r²SCAN+rVV10 gives Cm(NO3)(OH)2 [P2_1] a Cm spin moment magnitude (with SOC) of 6.30 μB.

r²SCAN+U gives MnCrSbF6 [C2/c] a magnitude of the Mn spin magnetic moment with spin-orbit coupling of 4.22 μB, a magnitude of the Cr spin magnetic moment with spin-orbit coupling of 3.05 μB and a magnitude of the Sb spin magnetic moment with spin-orbit coupling of 0.18 μB.

r²SCAN+U+rVV10 predicts that Tl5CrBr8 [Cmmm] has a magnitude of the Cr spin magnetic moment with spin-orbit coupling of 2.90 μB.

r²SCAN+rVV10 predicts that Tl3RuCl7 (thallium ruthenium chloride) [Cm] has a magnitude of the Ru spin magnetic moment with spin-orbit coupling of 1.18 μB.

r²SCAN predicts that Rb2CrPu3O12 (rubidium chromium plutonium oxide) [C2/m] has a magnitude of the Cr spin magnetic moment with spin-orbit coupling of 2.15 μB and a total spin moment (SOC included) of 7.71 μB per formula unit.

r²SCAN+rVV10 predicts that RbCeZnTe3 (rubidium cerium zinc telluride) [Cmcm] has a magnitude of the Ce spin magnetic moment with spin-orbit coupling of 1.04 μB.

r²SCAN+rVV10 gives MnPtSe4 [C2/m] a magnitude of the Mn spin magnetic moment with spin-orbit coupling of 3.30 μB.

r²SCAN+U gives BiScCr2O6 (bismuth scandium chromium oxide) [R3] a magnitude of the Cr spin magnetic moment with spin-orbit coupling of 2.42 μB.